DFT results

LDA predicts that wurtzite AlN co-doped with 12.5% Mg and 12.5% Zr on the cation sublattice, with the dopants filling adjacent basal planes one after another (stress-free, Al36Mg6Zr6N48 cell) (remark: not checked against measurements) has a unit-cell dimension a of 3.160 Å and a c-axis lattice constant of 5.101 Å.
r²SCAN+rVV10 gives a rutile TiO2 supercell (8 formula units) containing 1 interstitial H plus 1 Gd substituting for Ti (lowest arrangement found, stress-free, space group P1, the ideal rutile cell's axes a ≤ b) (remark: not checked against measurements) a length of lattice vector a of 4.650 Å, a b-axis lattice constant of 4.765 Å, a c lattice parameter of 3.034 Å, a V per formula unit of 33.55 Å³ and a maximum absolute deviation of the lattice angles α, β, γ from 90° of 3.5 degrees.
LDA predicts that the Ruddlesden-Popper form of Ca2HfO4 ((001) film at +2% biaxial strain, space group Pbca, the ideal Ruddlesden-Popper cell's axes a ≤ b) (remark: not checked against measurements) has a length of lattice vector a of 4.062 Å, a b-axis lattice constant of 4.062 Å, a c lattice parameter of 11.435 Å, a V per formula unit of 94.32 Å³ and an average bond angle at anions shared by neighboring octahedra of 148.9 degrees.
r2SCAN predicts that LiRh2Ge (space group Fm-3m, cubic) has a length of lattice vector a of 5.860 Å.
r2SCAN predicts that zinc blende GaN with Be on 8.33% of the cation sites and O on 8.33% of the anion sites (stress-free, one quasi-random Ga44Be4N44O4 cell) (remark: not checked against measurements) has a unit-cell dimension a of 4.458 Å.
LDA gives Zn and Mo co-doped wurtzite GaN (12.5% and 4.17% of cation sites, respectively) (stress-free, one quasi-random Ga40Zn6Mo2N48 cell) (remark: not checked against measurements) a unit-cell dimension a of 3.174 Å and a c-axis lattice constant of 5.154 Å.
PBEsol gives zb-Al0.83Sc0.17N:Y with Y on 8.33% of cation sites (stress-free, one quasi-random Al36Sc8Y4N48 cell) (remark: not checked against measurements) a unit-cell dimension a of 4.524 Å.
r²SCAN+rVV10 predicts that lanthanum- and scandium-doped Pca2_1 Hf0.5Zr0.5O2 with the two dopants on 3.12% and 3.12% of the cation sites respectively and 1.56% of the O sites vacant for charge compensation (stress-free, one quasi-random Hf15Zr15LaScO63 cell) (remark: not checked against measurements) has a unit-cell dimension a of 5.258 Å, a b lattice parameter of 5.046 Å and a c-axis lattice constant of 5.086 Å.
r²SCAN+rVV10 gives NaCl-type AlN with 4.17% Mg and 4.17% Si substitution on the cation sublattice (stress-free, one quasi-random Al44Mg2Si2N48 cell) (remark: not checked against measurements) a unit-cell dimension a of 4.038 Å.
r²SCAN+rVV10 predicts that perovskite-type KTaO3 ((001) film at 0% biaxial strain, space group Pm-3m, pseudocubic axes a ≤ b) (remark: not checked against measurements) has a length of lattice vector a of 3.982 Å, a b-axis lattice constant of 3.982 Å, a c lattice parameter of 3.982 Å, a V per formula unit of 63.14 Å³ and an average bond angle at anions shared by neighboring octahedra of 180.0 degrees.
Experiment gives LiNbO3 (R3c) a = 5.148, c = 13.863 Å (single crystal, congruent composition). RPBE gives lithium niobate (LiNbO3) (space group R3c, rhombohedral) (LiNbO3-type structure) a length of lattice vector a of 5.250 Å and a c lattice constant of 14.182 Å.
r²SCAN+rVV10 gives polar o-HfO2 with 3.12% of the cations replaced by Be and 1.56% of the O sites left vacant as compensation ((001) film at +2% biaxial strain, one quasi-random Hf31BeO63 cell) (remark: not checked against measurements) a unit-cell dimension a of 5.336 Å, a b lattice parameter of 5.133 Å and a c-axis lattice constant of 4.977 Å.